{"formula": "Al5C3N", "sg": "P6_3/mmc, #194", "case": "sulfur at an interstitial site", "xc": "the study of a defect (r2SCAN, against HSE06's band edges)", "defect formation energy E_f (EF at midgap, most favorable chemical potentials) [eV]": 5.17, "midgap interstitial formation energy E_form relative to the elemental phase [eV]": 3.07}
{"formula": "Rh5Ge3", "sg": "Pbam, #55", "case": "(041) face", "xc": "r²SCAN", "remark": "on (041), next to Rh", "r2SCAN activation energy for dissociation of adsorbed H2O [eV]": 0.85, "dissociative adsorption barrier of gas-phase H2O (r2SCAN) [eV]": 0.23, "r2SCAN energy of H2O fragments coadsorbed on neighboring sites [eV]": -0.93, "r2SCAN transition-state energy for H2O dissociation [eV]": 0.231}